Calculated properties

## tetragonal ZnGeP₂(110)/tetragonal Ga₂AsP(112) [zincblende (110)] heterojunction, fit 3
r2SCAN+rVV10 results
remark: not checked against measurements
valence band step from the substrate to the film: -0.15 eV
conduction band step from the substrate to the film: -0.14 eV

## orthorhombic InS(010)/hexagonal SrIn₂P₂(101̄0) heterojunction
r2SCAN+rVV10 with HSE06 band edges results
valence band step from the substrate to the film: -1.26 eV
conduction band step from the substrate to the film: -0.38 eV

## cubic ZnTe(110)/cubic Dy₂O₃(110) heterojunction
r2SCAN+rVV10 with HSE06 band edges results
remark: 4f levels left out
valence band step from the substrate to the film: 2.29 eV
conduction band step from the substrate to the film: -1.17 eV

## tetragonal InGaP₂(100) [zincblende (110)]/tetragonal CuGaSe₂(110) heterojunction
r2SCAN+rVV10 with HSE06 band edges results
remark: not checked against measurements
valence band step from the substrate to the film: -0.05 eV
conduction band step from the substrate to the film: 0.37 eV

## cubic TiPtGe(100)/cubic NaBr(100) heterojunction
r2SCAN+rVV10 with HSE06 band edges results
valence band step from the substrate to the film: 3.90 eV
conduction band step from the substrate to the film: 0.07 eV

## Pnnm FeP2(101) on Pmc21 InGaN2(100) [wurtzite (11-20)]
r2SCAN+rVV10 with HSE06 band edges results
valence band step from the substrate to the film: 0.88 eV
conduction band step from the substrate to the film: 0.90 eV

## tetragonal AgInS₂(101)/tetragonal MgGeAs₂(101) heterojunction, fit 2
r2SCAN+rVV10 results
remark: this method missed its lab check
valence band step from the substrate to the film: -0.24 eV
conduction band step from the substrate to the film: -0.67 eV

## cubic BeSe(111)A/rhombohedral Tl₂O(0001) heterojunction
r2SCAN+rVV10 with HSE06 band edges results
valence band step from the substrate to the film: 0.33 eV
conduction band step from the substrate to the film: 2.71 eV